Simulation summary

| compound | space group | case | method | remark | result |
|---|---|---|---|---|---|
| a shorted capacitor of tetragonal (P4mm) PbTiO3 (001) between TiN(001) electrodes | - | 16 cation planes thick, ending in TiO2 below and PbO above, rock-salt TiN strained to fit the film, abrupt single-domain model, polarized toward the top interface | r2SCAN+rVV10 | not checked against measurements; the electrode is strained by up to 8.1%; sensitive to the k-mesh; carriers spilled into the film in r2SCAN+rVV10, so barriers and fields reflect a pinned band edge, not the interface | D at the film center 87.5 μC/cm² |
| CH3CH(CH2)NCHCNC(CH2)CH2 adsorbed on Ni-terminated δ-Ni2Si(100) (axes b < a < c) | - | - | RPBE//rev-vdW-DF2 | the same calculation in rev-vdW-DF2 missed its lab check | formation energy referenced to gas-phase CH4, NH3 and H2 11.90 eV |
| amorphous HfO2 with 6.7 OH per nm² | - | reaction [C4H9S]* + HfCl4 → Cl* + [C4H9S]HfCl3 at a full inhibitor layer of butanethiol (bound by BuSH + OH* → C4H9S* + H2O; 3.3 per nm²), 1.19 nm² cell, gas at 10 Pa | transition-state theory on ωB97M-V//r2SCAN+rVV10 | not checked against measurements; from a constrained structure, not a true saddle; one patch of a glass that a learned potential made; the products lie above the transition state; with estimated vibrations | log10 of the surface reaction rate constant relative to the adsorbed state, k in s⁻¹, T = 250 °C 1.7 |
| cleavage of hydrogen from surface-bound CH3C, with CH2C and H both staying adsorbed, on Al3Ta(110) terminated by aluminum | - | - | RPBE//rev-vdW-DF2 | - | ETS − EIS, with the adsorbed reactant as initial state 1.35 eV |
| bare Mo(110) surface | - | Mo(CO)6 adsorbed on a full inhibitor layer of ethanethiol (bound by EtSH → C2H5S* + ½ H2; 5.9 per nm²), less one molecule per cell,, lateral cell area 1.54 nm², under 10 Pa of gas | transition-state theory on rev-vdW-DF2//r2SCAN+rVV10 | not checked against measurements; with estimated vibrations | log10 of the equilibrium fractional coverage by the intact molecule at 250 °C, ignoring reactions -12.6 |
| CH2NH(a) → CH2(a) + NH(a) at the Si-terminated WSi2(112) surface, tetragonal polymorph | - | - | RPBE//rev-vdW-DF2 | not checked against measurements; the surface itself rearranges | ΔrE for separately adsorbed species -0.42 eV |
| AlN | P63mc | Ti on Al's site at the I1 stacking fault on (0001), charge +1 | PBEsol on r2SCAN geometries | not checked against measurements | dopant segregation energy at the site closest to the fault plane, taken from the side of the polar fault with the lower dopant energy, negative values meaning segregation is favored 0.058 eV; dopant segregation energy at the most favorable site near the fault, taken from the side of the polar fault with the lower dopant energy, negative values meaning segregation is favored 0.015 eV |
| hydroxylated α-Al2O3(0001) (15.3 bridging OH per nm²) with adsorbed Al2Cl6 | - | undissociated, 0.73 molecules/nm² | r2SCAN+rVV10 | partly dissociated, with a bond stretched by over 18% | surface preparation energy (distortion to the adsorption geometry) 1.82 eV; deformation energy of the adsorbate 4.21 eV; adsorbate-surface interaction energy E_int at the adsorbed geometry -9.28 eV; ΔEc,nl on adsorption (nonlocal dispersion term) -0.64 eV |
| bare Cu(111) | - | C atom (bonded to 3 H and C) of intact adsorbed Si(nPr)(OMe)3, coverage 0.67 per nm² | PBEsol ΔSCF on r2SCAN+rVV10 geometries | its lab check passed, but had no case like this; the hole is probably overscreened in this small cell | binding energy of the C 1s photoemission line (zero at the Fermi level, calibrated using one measured line) 284.96 eV |
| H⁺ fragment ion production via e⁻ + LuH2 → LuH + H⁺ + 2e⁻ in the gas phase | - | - | PBE0-D3(BJ)//ωB97X-D3(BJ) | not checked against measurements | thermochemical threshold at 0 K 15.96 eV |
| layered hexagonal (held flat) GaN with Mg on 2.08% of the cation sites and O on 2.08% of the anion sites | - | stress-free, one quasi-random Ga47MgN47O cell | r2SCAN+rVV10 | - | effective coordination number of Ga 3.5; mean bond length around Ga 1.935 Å; effective coordination number of Mg 4.1; mean bond length around Mg 2.050 Å; effective coordination number of N 3.5; mean bond length around N 1.937 Å |
| gas-phase ion-pair formation e⁻ + InCl3(PMe3) → InCl2(PMe3)⁺ + Cl⁻ + e⁻ | - | - | B2GP-PLYP-D3(BJ)//ωB97X-D3(BJ) | not checked against measurements | thermochemical threshold at 0 K 6.82 eV |
| gaseous In(SiH3)2 | - | name: bis(silyl)indium | CCSD(T)//ωB97X-D3(BJ) | not checked against measurements | VIE 6.88 eV; adiabatic IE 6.03 eV; VEA 1.35 eV; adiabatic electron affinity (AEA) 2.05 eV; negative-ion vertical detachment energy 2.55 eV |
| interstitial H in amorphous Ga-Zn oxide (Ga:Zn = 1:2) | - | 156-atom sample no. 1 | DD-PBE0 | a learned potential made the glass; not checked against measurements | charge transition level ε(+1/-1) below the CBM using the lowest-energy site of each charge state (-1 state restricted to the hydride) 0.24 eV; trap depth below EC of the (+1/-1) level, with the energetically preferred site taken for each charge 0.24 eV |
| rutile SnO2 | P42/mnm | Ga on Sn's site next to interstitial H, in its lowest form at each charge | HSEsol | the supercell may bias an open shell's anisotropy; not checked against measurements | slope of defect formation energy vs. (001) biaxial tensile strain, charge state +1, Fermi level at VBM 2 meV/%; strain derivative of the defect formation energy for uniaxial stress along [100] (tensile strain positive), charge state +1, EF at the VBM, minimum over defect orientations -22 meV/%; max. dE_f/dε over orientations (uniaxial stress ∥ [100], tensile ε > 0, q = +1, EF = E_VBM) 23 meV/% |
| isolated neutral Y–Ag diatomic system | - | minimum-energy electronic state among those found | scalar-relativistic r2SCAN | - | HOMO energy at 1.3 Å -3.57 eV; HOMO energy at 1.4 Å -3.49 eV; HOMO energy at 1.5 Å -3.44 eV; HOMO energy at 1.6 Å -3.33 eV; HOMO energy at 1.8 Å -3.01 eV; HOMO energy at 2 Å -3.48 eV |